Calculated properties

Ni2Al3 (01-12) in P-3m1, Ni2Al3-type, 15.9 Å slab (1×1 relaxation cell), mixed Ni/Al termination on each face, interplanar spacing at the cut 1.83 Å, Al at 0.12 Å depth from the outermost atom by DFT (r2SCAN) (remark: the indices depend on the axes' setting, which may be turned 180° about c from the usual one) -> outward relaxation relative to the bulk-terminated position -0.02 Å, in-plane displacement from the bulk position 0.05 Å, Bader charge 1.19 e, shortest aluminum-nickel distance 2.414 Å
TiSi2 in Cmcm, (100) surface, C49 structure, axes a < c < b, 15.9 Å slab, relaxed in the 1×1 cell, a cut that shares one atomic plane's atoms between the two sides, with 1 Ti and 1 Si per cell outermost on one side and 1 Ti and 3 Si per cell on the other, on the side cut with 1 Ti and 1 Si per cell outermost, for the Ti atom 0.15 Å below the outermost atom by DFT (r2SCAN) (remark: r2SCAN probably overstates the clean faces' magnetism) -> outward relaxation relative to the bulk-terminated position -0.22 Å, in-plane displacement from the bulk position 0.05 Å, Bader charge 1.19 e, shortest titanium-silicon distance 2.484 Å, site-resolved magnetic moment 0.08 μB